1. MnCo4Al5 (space group P4/mmm), neutral Mn vacancy, Mn-rich: DFT-r2SCAN formation energy E_f 1.10 eV
2. LiPd3H4 (space group No. 221): DFT-r2SCAN mean atomic volume 8.2 Å³ per atom
3. KAg3Ge4Si3S12 (space group P-43n): DFT-HSE06 calculated band gap E_g 3.29 eV
4. Ca4Ce4Al4Ge3SiO24 (space group No. 146): r2SCAN+U (remark: the magnetic order is undecided) net magnetization 0.10 μB/atom